Within PBEsol+D3(BJ), SiC2N4 (Pn-3m) is found to have an average volume per atom of 21.1 A^3/atom.
Pt4Sr2Si3 (#119) ((100) in-plane biaxial strain of -2%) was studied in DFT (PBEsol), where its average volume per atom equals 18.8 A^3/atom.
Ni2Ru3Mo5 (#8) (P = 10 GPa) was studied in r2SCAN meta-GGA, where its average volume per atom equals 13.5 A^3/atom.
Within MACE-MPA-0 (machine-learned potential), PtPd2ZrSi4 (#6) is found to have an average volume per atom of 15.8 A^3/atom.
ordered Ga0.625Al0.375Te0.375Se0.625 (#156) was studied in DFT-LDA, where its average volume per atom equals 25.6 A^3/atom.
Within r2SCAN meta-GGA, AlCdCuSe3 (#8) is found to have an average volume per atom of 23.8 A^3/atom.
Within DFT (PBEsol), Mo4Al2Nb3 (#164) ([1-100] axis strained uniaxially by -4.5%) is found to have an average volume per atom of 15.8 A^3/atom.
TiNi2Si3 (R3m) (at 3 GPa) was studied in DFT (PBEsol), where its average volume per atom equals 13.3 A^3/atom.
Within DFT (PBEsol), PbCsSb (#186) is found to have an average volume per atom of 42.0 A^3/atom.
SnNiRhLaSb (#129) ((100) in-plane biaxial strain of -2%) was studied in r2SCAN meta-GGA, where its average volume per atom equals 20.2 A^3/atom.
Within rVV10, NbW2S6 (#187) is found to have an average volume per atom of 19.6 A^3/atom.
FeZn6 (Fm-3m) (spins alternating (111) planes) was studied in DFT (PBEsol), where its average volume per atom equals 14.0 A^3/atom.
Within MACE-MPA-0+D3(BJ) (machine-learned potential), GaAgSeSO8 (#8) is found to have an average volume per atom of 13.3 A^3/atom.
Within r2SCAN meta-GGA, Al6Ga2N6AsP (#8) is found to have an average volume per atom of 12.9 A^3/atom.
Pt5Pd3Fe (#44) (ferromagnetically ordered) was studied in DFT (PBEsol), where its average volume per atom equals 14.5 A^3/atom.
LuYC3N6 (#8) was studied in r2SCAN meta-GGA, where its average volume per atom equals 12.4 A^3/atom.